- Y$_2$Ru$_2$In(101) surface [Immm], Y-terminated, with 2 Ru beneath: DFT (r2SCAN) work function 2.75 eV
- ordered Ga$_{0.5}$Al$_{0.5}$O(01-12) surface [R-3m], O-terminated, with GaAl beneath: DFT (r2SCAN) work function 4.44 eV